With HSE12s, we obtain for Cd3AsClI2 [Pm] a computed electronic band gap of 1.6 eV.
Calculations on InAl3PSb3 [R3m] (-2% uniaxial strain along [11-20]) with HSE06 yield a lattice constant c of 42.32 Å, a crystallographic density D_x of 4.379 g/cm3, a mean nearest-neighbour distance of 2.565 Å, a shortest P–neighbor distance in the first coordination shell of 2.364 Å, a largest P–ligand distance in the first coordination shell of 2.614 Å and an average lateral strain of 0.491 %.
Calculations on Zr3AuZn2 [#99] with r²SCAN yield a basal-plane ρ_e-ph at 300 K of 43.23 μΩ·cm, a c-axis resistivity due to electron-phonon scattering at 300 K of 264.5 μΩ·cm, an electron-phonon coupling strength λ of 0.336 and an electron MFP at 300 K of 4.715 nm.
Calculations on MgBeSi2P4 [#82] with r²SCAN yield an average volume per atom of 19 Å³ per atom.